A neutral native phosphorus interstitial in rhabdophane-type LaPO4 (36-atom supercell) was studied in r2SCAN, where its M_tot per cell equals 1 μ_B and its largest atomic spin magnetic moment equals 0.173 μ_B.
Mo3W2Ta3P8 (Pm) was studied in WC, where its density of states N(E) averaged over approximately E_F ± 0.4 eV equals 0.401 states/eV per atom.
Within PBEsol, AlCuNiTi (F-43m) is found to have a volume per atom of 12.8 A^3/atom.
Within PBEsol, a neutral Al vacancy in IrCuAl2 (Fm-3m) (32-atom cell, from the pure elements) (remark: doubtful) is found to have an E_form of 1.81 eV.
Within r2SCAN, GaCr6Ge (Pm-3) is found to have a lattice parameter a of 4.541 angstrom, a crystal density of 8.056 g/cm^3, a nearest-neighbor distance averaged over all atoms of 2.335 angstrom and an average distance from Ga to its 12 nearest neighbors of 2.539 angstrom.
In experiments on Co (Fm-3m), the mean surface energy is 1.95 J/m² (solid at melting point). Within PBEsol, the (110) surface of Co (Fm-3m) (11.0 Å film) is found to have a surface formation energy of 2.90 J/m².
CuAgYLa (P4mm) was studied in r2SCAN+SOC (remark: doubtful: it includes the strain energy of another functional's geometry), where its formation energy from the elements equals -0.24 eV/atom.
Within PET-OMat-S+D3(BJ) (machine-learned potential), substitutional sulfur on the arsenic site (site 2 of 3) in In5PAs3Sb (C2) (1 of 9 replaced) is found to have a substitutional energy of -0.64 eV.
Within N12, substitutional phosphorus on the selenium site (next to 2 Cd and 2 Zn) in Zn5Cd3S5Se3 (Cm) (1 of 6 replaced) (remark: doubtful: it includes the strain energy of another functional's geometry) is found to have a substitutional energy of 1.89 eV.
Within r2SCAN, substitutional hydrogen on the oxygen site (next to 2 Cu) in CuSr2O3 (Immm) (x_H = 6.67%) is found to have a density of states N(E) averaged over approximately E_F ± 0.4 eV of 0.153 states/eV per atom.
Within optB88-vdW, the (010) surface of Rh3GeBi2 (Cmc21) (10.1 Å film) (remark: doubtful: the cell, or its vacuum, may be too small for this result) is found to have a density of states N(E) averaged over approximately E_F ± 0.2 eV of 0.531 states/eV per atom.
Within HSE06, a neutral vacancy on the strontium sublattice in Ga4AuPd3Sr2 (P-4m2) (30-atom supercell, referenced to the pure elements) (remark: doubtful: it includes the strain energy of another functional's geometry) is found to have an E_form of 3.10 eV.
Sc2Cu2Zn3 (C2/m) was studied in r2SCAN+D3(BJ), where its volume per atom equals 15.4 A^3/atom.
TlSe-type GaInTe2 was studied in r2SCAN, where its lattice parameter a equals 8.539 angstrom, its c lattice constant equals 6.785 angstrom, its crystal density equals 5.904 g/cm^3, its nearest-neighbor distance averaged over all atoms equals 2.837 angstrom and its minimum distance between any two atoms equals 2.652 angstrom.
AgPtSc (P4/nmm) was studied in PET-MAD-S 1.6 (machine-learned potential), where its formation energy from the elements equals -0.78 eV/atom.
Within HSE06, Ni2CoTe2 (Ibam) (remark: doubtful: it includes the strain energy of another functional's geometry) is found to have a formation energy from the elements of -0.02 eV/atom.
A neutral Mg-on-Ni antisite (site 2 of 2) in Mg5CuNi2O8 (P4/mmm) (32-atom cell) was studied in PBEsol, where its density of states N(E) averaged over approximately E_F ± 0.4 eV equals 0.149 states/eV per atom, its electron spin polarization in an energy window around E_F equals 0.07 %, its M_tot per cell equals 2.054 μ_B and its largest atomic spin magnetic moment equals 1.529 μ_B.
Within r2SCAN, substitutional tungsten on the zirconium site in Co4NbZr (F-43m) (1 of 4 replaced) is found to have a substitutional energy of 0.51 eV.
Within SOGGA, Pt substituting for Au (10-fold site) in Au2CuSn (R3m) (1 in 16) (remark: doubtful: it includes the strain energy of another functional's geometry) is found to have a substitutional energy of -0.40 eV.
A neutral vacancy on the molybdenum sublattice (14-fold site) in Mo2N (Pmmn) (24-atom host supercell, N-rich regime) was studied in LDA (remark: doubtful: it includes the strain energy of another functional's geometry), where its E_form equals 2.69 eV.
Within rev-vdW-DF2, a (10-10)-oriented surface of Al6Cu3Sr2 (P-62m) (13.4 Å thin film) is found to have a work function of 3.21 eV.
Within SevenNet-0 (machine-learned potential), Zr2La2O5Te2 (I4/mmm) is found to have a lowest zone-centre optic mode frequency (negative when imaginary) of 37.34 1/cm.
Within PET-OMat-S (machine-learned potential), neutral lanthanum on the yttrium site in Ga6Y2La (P-31m) (27-atom supercell, referenced to the pure elements) is found to have an E_form of -0.09 eV.
Within r2SCAN, AlCa2F8 (C2/m) is found to have a density of states N(E) averaged over approximately E_F ± 0.4 eV of 1.053 states/eV per atom.